Computed values

compound  theory  remark  max. Si-I bond length (adsorbate) [Å]
cyclo[C(CH3)(SiI2)CHCHCHCH] adsorbed on Si-terminated ZrSi2(021) (axes c < a < b)  rev-vdW-DF2  some starts fell apart, so it may be short-lived  2.57